When NbNi₄Ru₂Si₁₀W (C2, No. 5) is calculated with AM05 (remark: doubtful: it includes the strain energy of another functional's geometry), the formation energy from the elements is -0.39 eV per atom.

We ran LDA on CrHf₂N₅Zr₂ (Immm, No. 71) (ferromagnetic) (remark: doubtful: it includes the strain energy of another functional's geometry) and found that its formation energy from the elements is -1.78 eV per atom.

When Co₂Mo₃Rh₂Ta (Fmm2, No. 42) is calculated with r²SCAN+rVV10 (remark: doubtful: it includes the strain energy of another functional's geometry), the formation energy from the elements is -0.06 eV per atom.

We ran MACE-MPA-0 (machine-learned potential) on BaNa₂S₃SeSi (P1, No. 1) and found that its formation energy from the elements is -1.27 eV per atom.

We ran r²SCAN on Ge5MgSe4Te2 (Pmm2) and found that its formation energy from the elements is -0.06 eV per atom.

When KP₂TlZn₂ (P3̄m1, No. 164) is calculated with vdW-DF-cx, the formation energy from the elements is -0.25 eV per atom.

When LuN₄O₂Ta₂Y (Fmm2, No. 42) is calculated with vdW-DF-cx (remark: doubtful: it includes the strain energy of another functional's geometry), the formation energy from the elements is -2.20 eV per atom.

We ran HSE on a two-dimensional (2D) nanosheet of MoNbS₄ (remark: doubtful: it includes the strain energy of another functional's geometry) and found that its formation energy from the elements is -1.03 eV per atom.

When AgAs₃Pb₂ (Cc, No. 9) is calculated with PET-OMat-S (machine-learned potential), the formation energy from the elements is 0.14 eV per atom.

We ran HSE on Mn5Ga2Ge (I-4m2) (remark: not the ground state) and found that its formation energy from the elements is -0.02 eV per atom.

We ran SevenNet-0 (machine-learned potential) on CoNi₃V₄ (P4/mmm, No. 123) and found that its formation energy from the elements is -0.09 eV per atom.

We ran r²SCAN on AlNi₃S₄ (I4̄2m, No. 121) and found that its formation energy from the elements is -0.64 eV per atom.

When CoTa₃W₂ (Cmmm, No. 65) is calculated with PET-OMat-S (machine-learned potential), the formation energy from the elements is -0.09 eV per atom.

When Pb3Cd2S5 (R3m) is calculated with r²SCAN+rVV10, the formation energy from the elements is -0.71 eV per atom.

We ran r²SCAN+rVV10 on O₇SiSr₃Ti (I4mm, No. 107) and found that its formation energy from the elements is -3.29 eV per atom.

We ran rev-vdW-DF2 on FMgPPb (P4/nmm, No. 129) and found that its formation energy from the elements is -1.13 eV per atom.

When Co₃NbZn₂ (P4/mmm, No. 123) is calculated with GGA-PBEsol, the formation energy from the elements is -0.10 eV per atom.

When Ge₂LiP₃ (Cc, No. 9) is calculated with PET-OMat-S (machine-learned potential), the formation energy from the elements is -0.18 eV per atom.

We ran r²SCAN on Ni2In-type Mn₂Sn (P6₃/mmc, No. 194) (ferromagnetic) and found that its formation energy from the elements is 0.01 eV per atom.

When AlNb₂Pt₄Ti (R3̄m, No. 166) is calculated with MS-PBEl, the formation energy from the elements is -0.73 eV per atom.

We ran HSE on BaHNaO (P4/nmm, No. 129) (remark: doubtful: it includes the strain energy of another functional's geometry) and found that its formation energy from the elements is -1.36 eV per atom.

When CsLaSn2O6 (P4/mmm) is calculated with SevenNet-0 (machine-learned potential), the formation energy from the elements is -2.05 eV per atom.

When HfTe₈VZr₂ (C2/m, No. 12) is calculated with rev-vdW-DF2, the formation energy from the elements is -0.71 eV per atom.

We ran AM05 on Ni3Co2 (Cmmm) (remark: doubtful: it includes the strain energy of another functional's geometry) and found that its formation energy from the elements is 0.09 eV per atom.